{"compound": "CsNH4O", "space_group": "C2/m", "method": "r2SCAN+rVV10 shifted to the HSE06 gap", "threshold energy for direct absorption of 1 per micrometer [eV]": 5.78, "calculated offset of the absorption onset above the band gap [eV]": 0.29, "threshold energy for direct absorption of 10 per micrometer [eV]": 6.60, "α_dir(589 nm) [per μm]": 0.00, "photovoltaic efficiency limit of a 0.5 μm film from direct optical transitions [%]": 0.0}
{"compound": "Sr2CoF6", "space_group": "P21/c", "method": "r2SCAN+U shifted to the HSE06 gap", "threshold energy for direct absorption of 1 per micrometer [eV]": 7.58, "calculated offset of the absorption onset above the band gap [eV]": 2.52, "threshold energy for direct absorption of 10 per micrometer [eV]": 8.98, "α_dir(589 nm) [per μm]": 0.00, "photovoltaic efficiency limit of a 0.5 μm film from direct optical transitions [%]": 0.0}
{"compound": "C26H22N4O2", "space_group": "P-1", "method": "r2SCAN+rVV10 shifted to the HSE06 gap", "threshold energy for direct absorption of 1 per micrometer [eV]": 2.85, "calculated offset of the absorption onset above the band gap [eV]": 0.01, "threshold energy for direct absorption of 10 per micrometer [eV]": 4.44, "α_dir(589 nm) [per μm]": 0.00, "photovoltaic efficiency limit of a 0.5 μm film from direct optical transitions [%]": 2.7}
{"compound": "PrHAt2", "space_group": "R3m", "method": "r2SCAN+rVV10 shifted to the HSE06 gap", "remark": "4f levels left out", "threshold energy for direct absorption of 1 per micrometer [eV]": 3.52, "calculated offset of the absorption onset above the band gap [eV]": 0.32, "threshold energy for direct absorption of 10 per micrometer [eV]": 3.63, "α_dir(589 nm) [per μm]": 0.00, "photovoltaic efficiency limit of a 0.5 μm film from direct optical transitions [%]": 1.1}
{"compound": "C12H15ClO3", "space_group": "P21", "method": "r2SCAN+rVV10 shifted to the HSE06 gap", "threshold energy for direct absorption of 1 per micrometer [eV]": 5.43, "calculated offset of the absorption onset above the band gap [eV]": 0.06, "threshold energy for direct absorption of 10 per micrometer [eV]": 6.47, "α_dir(589 nm) [per μm]": 0.00, "photovoltaic efficiency limit of a 0.5 μm film from direct optical transitions [%]": 0.0}
{"compound": "IrLiNa2H6", "space_group": "P-3m1", "method": "r2SCAN shifted to the HSE06 gap", "threshold energy for direct absorption of 1 per micrometer [eV]": 5.00, "calculated offset of the absorption onset above the band gap [eV]": 0.42, "threshold energy for direct absorption of 10 per micrometer [eV]": 6.16, "α_dir(589 nm) [per μm]": 0.00, "photovoltaic efficiency limit of a 0.5 μm film from direct optical transitions [%]": 0.0}
{"compound": "LiCaNb2O6F", "space_group": "I-4m2", "method": "r2SCAN shifted to the HSE06 gap", "threshold energy for direct absorption of 1 per micrometer [eV]": 4.16, "calculated offset of the absorption onset above the band gap [eV]": 0.75, "threshold energy for direct absorption of 10 per micrometer [eV]": 5.08, "α_dir(589 nm) [per μm]": 0.00, "photovoltaic efficiency limit of a 0.5 μm film from direct optical transitions [%]": 0.0}
{"compound": "UBaSi2O8", "space_group": "Cmcm", "method": "r2SCAN shifted to the HSE06 gap", "threshold energy for direct absorption of 1 per micrometer [eV]": 4.97, "calculated offset of the absorption onset above the band gap [eV]": 0.35, "threshold energy for direct absorption of 10 per micrometer [eV]": 5.46, "α_dir(589 nm) [per μm]": 0.00, "photovoltaic efficiency limit of a 0.5 μm film from direct optical transitions [%]": 0.0}
{"compound": "Al2EuCl8", "space_group": "P2/c", "method": "r2SCAN+rVV10 shifted to the HSE06 gap", "threshold energy for direct absorption of 1 per micrometer [eV]": 4.27, "calculated offset of the absorption onset above the band gap [eV]": 0.28, "threshold energy for direct absorption of 10 per micrometer [eV]": 8.94, "α_dir(589 nm) [per μm]": 0.00, "photovoltaic efficiency limit of a 0.5 μm film from direct optical transitions [%]": 0.0}
{"compound": "MnCs2P2O7", "space_group": "Pnma", "method": "r2SCAN+U shifted to the HSE06 gap", "threshold energy for direct absorption of 1 per micrometer [eV]": 6.13, "calculated offset of the absorption onset above the band gap [eV]": 1.11, "threshold energy for direct absorption of 10 per micrometer [eV]": 7.64, "α_dir(589 nm) [per μm]": 0.00, "photovoltaic efficiency limit of a 0.5 μm film from direct optical transitions [%]": 0.0}
{"compound": "V2Cu2BaO8", "space_group": "I-42d", "method": "r2SCAN shifted to the HSE06 gap", "threshold energy for direct absorption of 1 per micrometer [eV]": 3.62, "calculated offset of the absorption onset above the band gap [eV]": 0.01, "threshold energy for direct absorption of 10 per micrometer [eV]": 4.01, "α_dir(589 nm) [per μm]": 0.00, "photovoltaic efficiency limit of a 0.5 μm film from direct optical transitions [%]": 0.8}
{"compound": "C8H14", "space_group": "P21/c", "method": "r2SCAN+rVV10 shifted to the HSE06 gap", "threshold energy for direct absorption of 1 per micrometer [eV]": 6.02, "calculated offset of the absorption onset above the band gap [eV]": 0.18, "threshold energy for direct absorption of 10 per micrometer [eV]": 6.03, "α_dir(589 nm) [per μm]": 0.00, "photovoltaic efficiency limit of a 0.5 μm film from direct optical transitions [%]": 0.0}
{"compound": "CuTiP2O8", "space_group": "P21/m", "method": "r2SCAN shifted to the HSE06 gap", "threshold energy for direct absorption of 1 per micrometer [eV]": 4.10, "calculated offset of the absorption onset above the band gap [eV]": 0.03, "threshold energy for direct absorption of 10 per micrometer [eV]": 4.13, "α_dir(589 nm) [per μm]": 0.00, "photovoltaic efficiency limit of a 0.5 μm film from direct optical transitions [%]": 0.0}
{"compound": "InFeKH6", "space_group": "P312", "method": "r2SCAN shifted to the HSE06 gap", "threshold energy for direct absorption of 1 per micrometer [eV]": 3.23, "calculated offset of the absorption onset above the band gap [eV]": 0.01, "threshold energy for direct absorption of 10 per micrometer [eV]": 4.81, "α_dir(589 nm) [per μm]": 0.00, "photovoltaic efficiency limit of a 0.5 μm film from direct optical transitions [%]": 2.6}
{"compound": "Hg2P2O7·2H2O", "space_group": "P-1", "method": "r2SCAN shifted to the HSE06 gap", "threshold energy for direct absorption of 1 per micrometer [eV]": 4.31, "calculated offset of the absorption onset above the band gap [eV]": 0.54, "threshold energy for direct absorption of 10 per micrometer [eV]": 5.50, "α_dir(589 nm) [per μm]": 0.00, "photovoltaic efficiency limit of a 0.5 μm film from direct optical transitions [%]": 0.0}
{"compound": "C18H42O2OsP2", "space_group": "P-1", "method": "r2SCAN+rVV10 shifted to the HSE06 gap", "threshold energy for direct absorption of 1 per micrometer [eV]": 4.32, "calculated offset of the absorption onset above the band gap [eV]": 0.68, "threshold energy for direct absorption of 10 per micrometer [eV]": 4.35, "α_dir(589 nm) [per μm]": 0.00, "photovoltaic efficiency limit of a 0.5 μm film from direct optical transitions [%]": 0.0}
{"compound": "ZnP4O11", "space_group": "P21/c", "method": "r2SCAN shifted to the HSE06 gap", "threshold energy for direct absorption of 1 per micrometer [eV]": 7.94, "calculated offset of the absorption onset above the band gap [eV]": 0.90, "threshold energy for direct absorption of 10 per micrometer [eV]": 8.86, "α_dir(589 nm) [per μm]": 0.00, "photovoltaic efficiency limit of a 0.5 μm film from direct optical transitions [%]": 0.0}
{"compound": "NbTaPbO6", "space_group": "P-31c", "method": "r2SCAN shifted to the HSE06 gap", "threshold energy for direct absorption of 1 per micrometer [eV]": 4.20, "calculated offset of the absorption onset above the band gap [eV]": 0.73, "threshold energy for direct absorption of 10 per micrometer [eV]": 4.62, "α_dir(589 nm) [per μm]": 0.00, "photovoltaic efficiency limit of a 0.5 μm film from direct optical transitions [%]": 0.0}
{"compound": "Zr2ON2", "space_group": "Cc", "method": "r2SCAN shifted to the HSE06 gap", "threshold energy for direct absorption of 1 per micrometer [eV]": 3.18, "calculated offset of the absorption onset above the band gap [eV]": 0.02, "threshold energy for direct absorption of 10 per micrometer [eV]": 3.42, "α_dir(589 nm) [per μm]": 0.00, "photovoltaic efficiency limit of a 0.5 μm film from direct optical transitions [%]": 2.9}
{"compound": "FePO4", "space_group": "C2221", "method": "r2SCAN+U shifted to the HSE06 gap", "threshold energy for direct absorption of 1 per micrometer [eV]": 4.31, "calculated offset of the absorption onset above the band gap [eV]": 0.01, "threshold energy for direct absorption of 10 per micrometer [eV]": 4.48, "α_dir(589 nm) [per μm]": 0.00, "photovoltaic efficiency limit of a 0.5 μm film from direct optical transitions [%]": 0.0}
{"compound": "InNdCaBr6", "space_group": "P-31c", "method": "r2SCAN+rVV10 shifted to the HSE06 gap", "remark": "4f levels left out", "threshold energy for direct absorption of 1 per micrometer [eV]": 3.87, "calculated offset of the absorption onset above the band gap [eV]": 0.26, "threshold energy for direct absorption of 10 per micrometer [eV]": 4.04, "α_dir(589 nm) [per μm]": 0.00, "photovoltaic efficiency limit of a 0.5 μm film from direct optical transitions [%]": 0.1}
{"compound": "KCs2I3", "space_group": "P-3m1", "method": "r2SCAN shifted to the HSE06 gap with spin–orbit coupling", "threshold energy for direct absorption of 1 per micrometer [eV]": 4.66, "calculated offset of the absorption onset above the band gap [eV]": 0.03, "threshold energy for direct absorption of 10 per micrometer [eV]": 5.24, "α_dir(589 nm) [per μm]": 0.00, "photovoltaic efficiency limit of a 0.5 μm film from direct optical transitions [%]": 0.0}
{"compound": "CeCaRbCl6", "space_group": "P-31c", "method": "r2SCAN+U shifted to the HSE06 gap", "threshold energy for direct absorption of 1 per micrometer [eV]": 6.36, "calculated offset of the absorption onset above the band gap [eV]": 1.51, "threshold energy for direct absorption of 10 per micrometer [eV]": 7.97, "α_dir(589 nm) [per μm]": 0.00, "photovoltaic efficiency limit of a 0.5 μm film from direct optical transitions [%]": 0.0}
{"compound": "Ti2ZrCaO7", "space_group": "P-1", "method": "r2SCAN shifted to the HSE06 gap", "threshold energy for direct absorption of 1 per micrometer [eV]": 4.70, "calculated offset of the absorption onset above the band gap [eV]": 0.06, "threshold energy for direct absorption of 10 per micrometer [eV]": 4.97, "α_dir(589 nm) [per μm]": 0.00, "photovoltaic efficiency limit of a 0.5 μm film from direct optical transitions [%]": 0.0}
{"compound": "TlNa2Cl3", "space_group": "Pmc21", "method": "r2SCAN+rVV10 shifted to the HSE06 gap", "threshold energy for direct absorption of 1 per micrometer [eV]": 4.56, "calculated offset of the absorption onset above the band gap [eV]": 0.46, "threshold energy for direct absorption of 10 per micrometer [eV]": 4.89, "α_dir(589 nm) [per μm]": 0.00, "photovoltaic efficiency limit of a 0.5 μm film from direct optical transitions [%]": 0.0}
{"compound": "Cd2RbF5", "space_group": "Immm", "method": "r2SCAN shifted to the HSE06 gap", "threshold energy for direct absorption of 1 per micrometer [eV]": 5.98, "calculated offset of the absorption onset above the band gap [eV]": 0.45, "threshold energy for direct absorption of 10 per micrometer [eV]": 6.94, "α_dir(589 nm) [per μm]": 0.00, "photovoltaic efficiency limit of a 0.5 μm film from direct optical transitions [%]": 0.0}
{"compound": "K3Sm2YSe6", "space_group": "C2/m", "method": "r2SCAN+rVV10 shifted to the HSE06 gap", "remark": "4f levels left out", "threshold energy for direct absorption of 1 per micrometer [eV]": 3.40, "calculated offset of the absorption onset above the band gap [eV]": 0.72, "threshold energy for direct absorption of 10 per micrometer [eV]": 3.51, "α_dir(589 nm) [per μm]": 0.00, "photovoltaic efficiency limit of a 0.5 μm film from direct optical transitions [%]": 1.4}
{"compound": "Cd2NaF5", "space_group": "Cmcm", "method": "r2SCAN shifted to the HSE06 gap", "threshold energy for direct absorption of 1 per micrometer [eV]": 6.24, "calculated offset of the absorption onset above the band gap [eV]": 0.80, "threshold energy for direct absorption of 10 per micrometer [eV]": 6.80, "α_dir(589 nm) [per μm]": 0.00, "photovoltaic efficiency limit of a 0.5 μm film from direct optical transitions [%]": 0.0}
{"compound": "Cs3ScS3", "space_group": "C2/m", "method": "r2SCAN+rVV10 shifted to the HSE06 gap", "threshold energy for direct absorption of 1 per micrometer [eV]": 3.96, "calculated offset of the absorption onset above the band gap [eV]": 0.40, "threshold energy for direct absorption of 10 per micrometer [eV]": 4.40, "α_dir(589 nm) [per μm]": 0.00, "photovoltaic efficiency limit of a 0.5 μm film from direct optical transitions [%]": 0.2}
{"compound": "AlY4SiO8N", "space_group": "P21/c", "method": "r2SCAN shifted to the HSE06 gap", "threshold energy for direct absorption of 1 per micrometer [eV]": 5.70, "calculated offset of the absorption onset above the band gap [eV]": 0.46, "threshold energy for direct absorption of 10 per micrometer [eV]": 6.50, "α_dir(589 nm) [per μm]": 0.00, "photovoltaic efficiency limit of a 0.5 μm film from direct optical transitions [%]": 0.0}
{"compound": "TlCs3O3", "space_group": "C2/m", "method": "r2SCAN+rVV10 shifted to the HSE06 gap", "threshold energy for direct absorption of 1 per micrometer [eV]": 3.21, "calculated offset of the absorption onset above the band gap [eV]": 0.16, "threshold energy for direct absorption of 10 per micrometer [eV]": 3.58, "α_dir(589 nm) [per μm]": 0.00, "photovoltaic efficiency limit of a 0.5 μm film from direct optical transitions [%]": 2.6}
{"compound": "PaIO6", "space_group": "R-3", "method": "r2SCAN shifted to the HSE06 gap", "threshold energy for direct absorption of 1 per micrometer [eV]": 4.33, "calculated offset of the absorption onset above the band gap [eV]": 0.23, "threshold energy for direct absorption of 10 per micrometer [eV]": 5.16, "α_dir(589 nm) [per μm]": 0.00, "photovoltaic efficiency limit of a 0.5 μm film from direct optical transitions [%]": 0.0}